Calculations on Mg11 N1 (space group P-3m1) with r2SCAN yield a bulk modulus B0 of 45 GPa.

With r2SCAN, we obtain for Au1 Ra1 (space group Pnma) a bulk modulus B0 of 31 GPa.

Calculations on Sb1 Sn4 (space group C2/m) with r2SCAN yield a bulk modulus B0 of 54 GPa.

Calculations on ordered CsW1.5Mo1.5Se3 (space group P-6) with r2SCAN+rVV10 yield a bulk modulus B0 of 37 GPa.

Calculations on B2 C1 Ni2 Zr1 (space group I4/mmm) with r2SCAN yield a bulk modulus B0 of 234 GPa.

With r2SCAN+rVV10, we obtain for InSbSe3 (space group C2/m) a bulk modulus B0 of 28 GPa.

With r2SCAN+rVV10, we obtain for Ge2 O6 Pb1 (space group P-31m) a bulk modulus B0 of 196 GPa.

With r2SCAN+rVV10, we obtain for CdCl2-type CdBr2 (space group R-3m) a bulk modulus B0 of 22 GPa.